DFT results

cubic IrIn6Si2O8 [No. 225], (001) biaxial strain, ε = -2.4% by GGA-PBE (remark: doubtful) → D(E) averaged from about 0.4 eV below to about 0.4 eV above E_F 0.139 states/eV per atom
monoclinic Nb2Re2Se7Te [No. 6] by r2SCAN+rVV10 → D(E) averaged from about 0.4 eV below to about 0.4 eV above E_F 0.493 states/eV per atom
monoclinic Zr6CN5 [No. 10], +1.2% [100] uniaxial strain by GGA-PBEsol → D(E) averaged from about 0.4 eV below to about 0.4 eV above E_F 0.302 states/eV per atom, elastic strain energy 1.916 meV atom⁻¹, axial stress under uniaxial loading (tensile positive) 4.540 GPa
trigonal VTaNbC3 (vanadium tantalum niobium carbide) [No. 164], ordered P-3m1 structure with 33% unlike-atom pairs by rSCAN → D(E) averaged from about 0.4 eV below to about 0.4 eV above E_F 0.396 states/eV per atom
orthorhombic TaWO4 (tantalum tungsten oxide) [No. 47] by r²SCAN (remark: doubtful: the average over energy may be far from the value at the Fermi level itself, and can even change the other way) → D(E) averaged from about 0.4 eV below to about 0.4 eV above E_F 0.366 states/eV per atom
trigonal Pb2SnNb3O9 (lead tin niobium oxide) [No. 164], -1% [11-20] uniaxial strain by GGA-PBEsol → D(E) averaged from about 0.4 eV below to about 0.4 eV above E_F 0.357 states/eV per atom, elastic strain energy 0.177 meV atom⁻¹, axial stress under uniaxial loading (tensile positive) -0.354 GPa
rhombohedral Co3NiSi8 (cobalt nickel silicide) [No. 166], uniaxial strain ∥ [1-100]: -3%, transverse dimensions constant by LDA → D(E) averaged from about 0.4 eV below to about 0.4 eV above E_F 0.248 states/eV per atom, elastic strain energy 11.46 meV atom⁻¹, axial stress under uniaxial loading (tensile positive) -10.37 GPa
orthorhombic Li6CoMnN4 (lithium cobalt manganese nitride) [No. 23] by GGA-PBEsol (remark: doubtful) → D(E) averaged from about 0.4 eV below to about 0.4 eV above E_F 0.399 states/eV per atom
monoclinic Si8C7Ge [No. 6] by PBE+D3 → D(E) averaged from about 0.4 eV below to about 0.4 eV above E_F 0.077 states/eV per atom
WTi2VS8 [Cmm2], +2.4% biaxial strain in the (001) plane by TPSS → D(E) averaged from about 0.4 eV below to about 0.4 eV above E_F 0.611 states/eV per atom
orthorhombic Mo5B6 (molybdenum boride) [No. 65], (001) biaxial strain, ε = -1.5% by GGA-PBEsol → D(E) averaged from about 0.4 eV below to about 0.4 eV above E_F 0.406 states/eV per atom, elastic strain energy 8.378 meV atom⁻¹, mean in-plane stress (negative in compression) -9.034 GPa
trigonal HfNb5CN5 [No. 156], at 12 GPa by GGA-PBE → D(E) averaged from about 0.4 eV below to about 0.4 eV above E_F 0.398 states/eV per atom
monoclinic Au-In-Sn-Bi compound Au6In4SnBi [No. 12], (010) biaxial strain, ε = -2.4% by r²SCAN → D(E) averaged from about 0.4 eV below to about 0.4 eV above E_F 0.386 states/eV per atom
trigonal Nb5MoC3O3 [No. 156], fixed Nb5MoC3N3 cell by GGA-PBE → D(E) averaged from about 0.4 eV below to about 0.4 eV above E_F 0.473 states/eV per atom
orthorhombic Cd8S2Se3Te3 [No. 25] by GGA-PBE → D(E) averaged from about 0.4 eV below to about 0.4 eV above E_F 0.149 states/eV per atom
hexagonal W4AlC3 (tungsten aluminum carbide) [No. 194] by LDA → D(E) averaged from about 0.4 eV below to about 0.4 eV above E_F 0.566 states/eV per atom
FeNi2O4 [Fd-3m], +1.5% biaxial strain in the (001) plane by GGA-PBEsol (remark: doubtful) → D(E) averaged from about 0.4 eV below to about 0.4 eV above E_F 0.765 states/eV per atom, elastic strain energy 1.248 meV atom⁻¹, mean in-plane stress (negative in compression) 1.656 GPa
trigonal Pb6O (lead oxide) [No. 163] by GGA-PBEsol → D(E) averaged from about 0.4 eV below to about 0.4 eV above E_F 0.454 states/eV per atom
orthorhombic LiTiWO5 (lithium titanium tungsten oxide) [No. 38], uniaxial strain ∥ [001]: +1.5%, transverse dimensions constant by GGA-PBEsol (remark: doubtful) → D(E) averaged from about 0.4 eV below to about 0.4 eV above E_F 0.299 states/eV per atom
trigonal Ge2SbInTe5 [No. 156], (0001) biaxial strain, ε = -2.4% by r2SCAN+rVV10 → D(E) averaged from about 0.4 eV below to about 0.4 eV above E_F 0.254 states/eV per atom, elastic strain energy 8.092 meV atom⁻¹, mean in-plane stress (negative in compression) -1.751 GPa
rhombohedral B7N4P3 [No. 160], (0001) biaxial strain, ε = +1.5% by GGA-PBEsol → D(E) averaged from about 0.4 eV below to about 0.4 eV above E_F 0.033 states/eV per atom, elastic strain energy 5.473 meV atom⁻¹, mean in-plane stress (negative in compression) 7.371 GPa
tetragonal TiVO4 (titanium vanadium oxide) [No. 113] by GGA-PBE → D(E) averaged from about 0.4 eV below to about 0.4 eV above E_F 0.387 states/eV per atom, spin polarisation near the Fermi level 93.76 %, max. atomic spin moment m_s 0.940 μ_B
monoclinic Cr4ZrMo3N8 (chromium zirconium molybdenum nitride) [No. 8], -2.4% [010] uniaxial strain by GGA-PBEsol → D(E) averaged from about 0.4 eV below to about 0.4 eV above E_F 0.543 states/eV per atom, elastic strain energy 7.964 meV atom⁻¹, axial stress under uniaxial loading (tensile positive) -11.51 GPa
orthorhombic ordered Nb0.75Ta0.25O2 [No. 21], (100) biaxial strain, ε = +1% by GGA-PBEsol (remark: doubtful) → D(E) averaged from about 0.4 eV below to about 0.4 eV above E_F 0.217 states/eV per atom
orthorhombic Au-Ag-Sn compound AuAg3Sn4 [No. 51] by GGA-PBEsol → D(E) averaged from about 0.4 eV below to about 0.4 eV above E_F 0.353 states/eV per atom
monoclinic Ga2NAs [No. 8] by r2SCAN+D4 → D(E) averaged from about 0.4 eV below to about 0.4 eV above E_F 0.054 states/eV per atom
Zr2Ni8AgGa [R3m], -1% biaxial strain in the (0001) plane by GGA-PBEsol → D(E) averaged from about 0.4 eV below to about 0.4 eV above E_F 0.770 states/eV per atom
rhombohedral Li4TaIr3O8 (lithium tantalum iridium oxide) [No. 166] by vdW-DF2 → D(E) averaged from about 0.4 eV below to about 0.4 eV above E_F 0.319 states/eV per atom, spin polarisation near the Fermi level 63.29 %, max. atomic spin moment m_s 0.491 μ_B
monoclinic Ti2RuNiSi2 (titanium ruthenium nickel silicide) [No. 11] by r²SCAN → D(E) averaged from about 0.4 eV below to about 0.4 eV above E_F 0.620 states/eV per atom
Ta2WMoS8 [Cm], +2.4% biaxial strain in the (001) plane by r2SCAN+D3(BJ) → D(E) averaged from about 0.4 eV below to about 0.4 eV above E_F 0.369 states/eV per atom, elastic strain energy 8.339 meV atom⁻¹, mean in-plane stress (negative in compression) 2.809 GPa
trigonal WVC2 (tungsten vanadium carbide) [No. 156] by MS2 → D(E) averaged from about 0.4 eV below to about 0.4 eV above E_F 0.501 states/eV per atom
monoclinic PtNi7Ge2Si6 [No. 6] by RPBE → D(E) averaged from about 0.4 eV below to about 0.4 eV above E_F 0.289 states/eV per atom